Computed values

* CrB-type calcium monosilicide (1 1 0) surface, Ca termination above Si: DFT (r2SCAN) mean tensile surface stress (τ$_{11}$ + τ$_{22}$)/2 0.9 N/m